DFT results

Compound & Symmetry & Functional & mh* (harmonic average over directions) [m0] \\
\hline
H₂ZnSiO₄ & Pm & GGA-PBEsol & 1.311 \\